Simulation summary

Formula; Symmetry; Method; Remark; Result
SrU2O6; P3112; DFT-r2SCAN; the magnetic order is undecided; "largest local moment 0.92 Bohr magnetons; magnetic polarization J 0.19 T; energy advantage of parallel spin alignment over the best alternative arrangement 1 meV per magnetic atom"
CsSb2F7; C2/c; DFT-r2SCAN; -; calculated VBM–CBM gap 4.84 eV